Simulation summary

According to r2SCAN+U, CaNiO₃ (space group I4/mcm) has a visible light transmittance of a 10 nm film of 61 %, a hyperbolic bandwidth of 0.00 eV and an average interband ε₂ between 800 and 2500 nm of 16.